Simulation summary

YTbPm2N4 (P2/m) / DFT-r2SCAN / conduction-band density-of-states effective mass: 0.48 m₀ / conduction-band effective DOS at 300 K: 8.3e+18 cm⁻³ / energy distance from the lowest conduction band to the next: 0.00 eV / valence-band hole effective mass: 0.50 m₀ / valence band DOS mass: 1.0 m₀ / VB effective density of states at 300 K: 2.5e+19 cm⁻³
C12H19CuN5O2S (P-1) / r2SCAN+rVV10 / conduction-band density-of-states effective mass: 16 m₀ / conduction-band effective DOS at 300 K: 1.6e+21 cm⁻³ / energy of the next same-spin conduction band above the lowest conduction band: 0.19 eV / valence band DOS mass: 15 m₀ / VB effective density of states at 300 K: 1.4e+21 cm⁻³ / spacing between the uppermost valence band and the next one of like spin: 0.67 eV
In2Ba3As4 (C2/c) / r2SCAN+rVV10 / conduction-band density-of-states effective mass: 0.35 m₀ / conduction-band effective DOS at 300 K: 5.2e+18 cm⁻³ / energy distance from the lowest conduction band to the next: 0.16 eV / valence-band hole effective mass: 0.46 m₀ / valence band DOS mass: 0.56 m₀ / VB effective density of states at 300 K: 1.1e+19 cm⁻³
MgIn2GeN4 (I-42m) / DFT-r2SCAN / conduction-band density-of-states effective mass: 0.15 m₀ / conduction-band effective DOS at 300 K: 1.4e+18 cm⁻³ / energy distance from the lowest conduction band to the next: 2.67 eV / valence-band hole effective mass: 1.2 m₀ / valence band DOS mass: 2.1 m₀ / VB effective density of states at 300 K: 7.7e+19 cm⁻³
Ga2Mn2S5 (P-3m1) / r2SCAN+rVV10 / conduction-band density-of-states effective mass: 0.28 m₀ / conduction-band effective DOS at 300 K: 3.7e+18 cm⁻³ / energy of the next same-spin conduction band above the lowest conduction band: 0.27 eV / valence-band hole effective mass: 1.0 m₀ / valence band DOS mass: 1.8 m₀ / VB effective density of states at 300 K: 6.3e+19 cm⁻³
C20H17NO (P-1) / r2SCAN+rVV10 / conduction-band density-of-states effective mass: 7.5 m₀ / conduction-band effective DOS at 300 K: 5.2e+20 cm⁻³ / energy distance from the lowest conduction band to the next: 0.02 eV / valence-band hole effective mass: 12 m₀ / valence band DOS mass: 7.9 m₀ / VB effective density of states at 300 K: 5.6e+20 cm⁻³
Mn2Na2O3 (P43212) / r2SCAN+U / conduction-band density-of-states effective mass: 0.47 m₀ / conduction-band effective DOS at 300 K: 8.2e+18 cm⁻³ / energy of the next same-spin conduction band above the lowest conduction band: 1.77 eV / valence-band hole effective mass: 3.2 m₀ / valence band DOS mass: 7.1 m₀ / VB effective density of states at 300 K: 4.7e+20 cm⁻³
In2SiSeS2 (C2/m) / r2SCAN+rVV10 / conduction-band density-of-states effective mass: 1.2 m₀ / conduction-band effective DOS at 300 K: 3.2e+19 cm⁻³ / energy distance from the lowest conduction band to the next: 0.33 eV / valence-band hole effective mass: 0.55 m₀ / valence band DOS mass: 1.8 m₀ / VB effective density of states at 300 K: 5.8e+19 cm⁻³